Q: What does r2SCAN+U give for Mn3Cr(PO4)6 (R3)?
A: The depth of the other spin channel's band edge below the valence band maximum is 0.04 eV and the onset of opposite-spin states above the bottom of the conduction band is 1.11 eV.

Task: estimate the r²SCAN result for K2(AsF6)F2 (C2/m).
Answer: depth of the other spin channel's band edge below the valence band maximum 0.48 eV and onset of opposite-spin states above the bottom of the conduction band 2.98 eV